Simulation summary

compound, space group, case, method, remark, workfunction [eV]
La3Mn2N5, Immm, "(100) surface, 3.6 Å film", PBEsol, not the ground state, 1.9
Ti2ZnO, Cmcm, "(001)-oriented surface, film thickness 4.1 Å", LDA, -, 3.8
CaNi2Ga, P63/mmc, "(10-10) surface, 10.6 Å film", r2SCAN, -, 3.4
MnRh5In4, P4/mmm, "(101)-oriented surface, film thickness 9.3 Å", PBEsol, -, 4.0
Ta2NbAsP2, Amm2, "(010)-oriented surface, film thickness 14.9 Å", r2SCAN+D3(BJ)-ATM, -, 4.3
CrAl3, P63/mmc, "(0001)-oriented surface, film thickness 9.1 Å", WC, -, 4.2
Ba2N, R-3m, "(10-11)-oriented surface, film thickness 16.8 Å", r2SCAN, -, 2.0
GdPtSi, -, "(110)-oriented film, ≈7-Å-thick layer", r2SCAN, -, 3.8
Au6Ag2In, C2/m, "(010)-oriented surface, film thickness 8.3 Å", PBEsol, -, 4.9
MgLu2Ge2, P4/mbm, "(100)-oriented surface, film thickness 14.1 Å", r2SCAN+SOC, -, 3.2
Ti5CrN6, C2/m, "(010)-oriented surface, film thickness 8.9 Å", HSE06, not the ground state, 3.1
Au3In5Sb, Imm2, "(010)-oriented surface, film thickness 7.0 Å", r2SCAN, -, 4.1
PdCo2NiGe2, P3m1, "(11-20) surface, 6.0 Å film", HISS, doubtful, 4.7
Ag4Cu3, C2/m, "(001)-oriented surface, film thickness 22.6 Å", vdW-DF-cx, -, 4.2
Hf2ZrTiTe8, -, "neutral Hf vacancy in a sheet, 36-atom cell", AM05, -, 5.2
Ga3Bi, P63/mmc, "(0001) surface, 6.9 Å film", r2SCAN, doubtful, 4.4